r²SCAN predicts that Zr3PbC [Cmcm] has an electronic density of states near the Fermi level (within about 0.2 eV) of 0.459 states/eV per atom. optB86b-vdW predicts that CdSnSSe [No. 25] has an electronic density of states near the Fermi level (within about 0.2 eV) of 0.255 states/eV per atom. r²SCAN predicts that CoAu2In2 [P-3m1] has an electronic density of states near the Fermi level (within about 0.2 eV) of 0.543 states/eV per atom, a degree of spin polarisation around E_F of -60.16 % and a maximum local spin moment of 2.082 μB. PBEsol gives CsRb3Cu2Sn2 [No. 6] (+1% biaxial strain parallel to (010), zero out-of-plane strain) an electronic density of states near the Fermi level (within about 0.2 eV) of 0.708 states/eV per atom, an elastic strain energy of 0.568 meV/atom and a mean biaxial stress (tension positive) of 0.297 GPa. LDA predicts that ScAuIn [No. 189] has an electronic density of states near the Fermi level (within about 0.2 eV) of 0.331 states/eV per atom. r2SCAN+D3(BJ) gives BaGeF [R-3m] an electronic density of states near the Fermi level (within about 0.2 eV) of 0.096 states/eV per atom. HSE06 predicts that Si5CSn4 [No. 160] has an electronic density of states near the Fermi level (within about 0.2 eV) of 0.032 states/eV per atom. r²SCAN gives Ti5Nb4Ir [No. 123] an electronic density of states near the Fermi level (within about 0.2 eV) of 1.461 states/eV per atom. MS-PBEl predicts that MoPt2S6 [No. 12] has an electronic density of states near the Fermi level (within about 0.2 eV) of 0.148 states/eV per atom, a degree of spin polarisation around E_F of 81.98 % and a maximum local spin moment of 1.619 μB. TM gives SnSi4CGe4 [No. 119] (shear strain of +6.75% between the [110] and [001] directions) an electronic density of states near the Fermi level (within about 0.2 eV) of 0.180 states/eV per atom. HSE06 predicts that TaW4 [No. 87] has an electronic density of states near the Fermi level (within about 0.2 eV) of 0.295 states/eV per atom, a G_H of 140.6 GPa, a Hill Young's modulus E_H of 365.4 GPa, an elastic stiffness constant C11 of 496.4 GPa, an elastic stiffness constant C12 of 221.0 GPa and an elastic stiffness constant C13 of 194.2 GPa. When Ta0.2W0.8 (alloy, Im-3m) is measured, the Young's modulus is 321 GPa (polycrystal, powder metallurgy, read from smoothed curve). PBEsol gives PtPd3Ni4 [No. 139] (biaxially strained by -3% in the (001) plane) an electronic density of states near the Fermi level (within about 0.2 eV) of 1.532 states/eV per atom, a degree of spin polarisation around E_F of -67.16 %, a maximum local spin moment of 0.730 μB, an elastic strain energy of 19.10 meV/atom and a mean biaxial stress (tension positive) of -8.646 GPa. LAK gives TiF3Cl [Pm-3m] (remark: doubtful: the run may have ended in a false, metastable or unconverged electronic or spin state) an electronic density of states near the Fermi level (within about 0.2 eV) of 1.420 states/eV per atom and a degree of spin polarisation around E_F of 10.62 %. r2SCAN+SOC gives HfNb2In [No. 123] an electronic density of states near the Fermi level (within about 0.2 eV) of 0.901 states/eV per atom. SCAN gives WCo2Al3 [P4/mmm] an electronic density of states near the Fermi level (within about 0.2 eV) of 0.513 states/eV per atom. rMS-RPBEl gives NbAu2 [No. 191] an electronic density of states near the Fermi level (within about 0.2 eV) of 0.316 states/eV per atom and an avg. Fermi velocity v_F of 6.264 10⁵ m/s.